Simulation summary

Q: What does PET-OMAD-S (machine-learned potential) give for magnesium substituting for lithium in LiZrPdAl [F4̄3m, #216] (substituted fraction x = 1/8)?
A: The substitution energy is 0.63 eV.

Q: What does r²SCAN give for gallium substituting for cobalt (next to 6 Al and 6 Co) in TiCo₂Al₂ [R3m, #160] (substituted fraction x = 1/14) (remark: doubtful: it includes the strain energy of another functional's geometry)?
A: The substitution energy is 0.43 eV.

Task: estimate the MACE-MPA-0 (machine-learned potential) result for V substituting for Nb (14-fold site) in Nb6CP2 [C2/m] (1 in 18).
Answer: substitution energy 0.33 eV

Q: What does LDA give for gallium substituting for silicon in Co₂AlSi₂ [P3̄m1, #164] (substituted fraction x = 1/18) (remark: doubtful: it includes the strain energy of another functional's geometry)?
A: The substitution energy is 0.65 eV.

Task: estimate the r²SCAN result for phosphorus substituting for selenium in Ni₃InSnSe₂ [R3̄m, #166] (substituted fraction x = 1/8).
Answer: substitution energy -0.04 eV

Q: What does HSE06 give for Zn substituting for Mg in CaMgP [I4/mmm] (1 in 10) (remark: doubtful: it includes the strain energy of another functional's geometry)?
A: The substitution energy is 0.48 eV.

Task: estimate the GGA-PBEsol result for indium substituting for aluminum in Ta₂NiAl₃ [R3̄m, #166] (substituted fraction x = 1/12).
Answer: substitution energy 1.51 eV

Q: What does vdW-DF3-opt1 give for Hg substituting for Cd (3-fold site) in NaCd4As3 [R-3m] (1 in 16) (remark: doubtful: it includes the strain energy of another functional's geometry)?
A: The substitution energy is 0.31 eV.

Q: What does vdW-DF2 give for tin substituting for bismuth (site 2 of 2) in GeBi₄Se₇ [P3̄m1, #164] (substituted fraction x = 1/12) (remark: doubtful: it includes the strain energy of another functional's geometry)?
A: The substitution energy is 0.33 eV.

Task: estimate the vdW-DF result for Re substituting for Hf in HfGeO4 [I41/a] (1 in 10) (remark: doubtful: it includes the strain energy of another functional's geometry).
Answer: substitution energy 9.29 eV

Q: What does r2SCAN+rVV10 give for Li substituting for Al (8-fold site) in Pd5Al3 [Pbam] (1 in 12)?
A: The substitution energy is 0.89 eV.

Task: estimate the GGA-PBEsol result for carbon substituting for oxygen (site 1 of 4) in dimagnesium silicate [Cmc2₁, #36] (substituted fraction x = 1/24).
Answer: substitution energy 8.37 eV

Q: What does GGA-PBEsol give for sodium substituting for tin in Sn₂TiO₄ [P4₂/mbc, #135] (substituted fraction x = 1/8)?
A: The substitution energy is -0.33 eV.

Q: What does MS-B86bl give for Ga substituting for Al (6-fold site) in Ca2Al2O5 [Ima2] (1 in 8) (remark: doubtful: it includes the strain energy of another functional's geometry)?
A: The substitution energy is 3.07 eV.

Task: estimate the optB88-vdW result for lanthanum substituting for molybdenum in Mg₂Mo₃O₈ [P6₃mc, #186] (substituted fraction x = 1/6) (remark: doubtful: it includes the strain energy of another functional's geometry).
Answer: substitution energy -0.38 eV

Task: estimate the HSE06 result for molybdenum substituting for hafnium (next to 6 N) in Hf₂Nb₂CN₃ [P4/mmm, #123] (substituted fraction x = 1/8) (remark: doubtful).
Answer: substitution energy 2.81 eV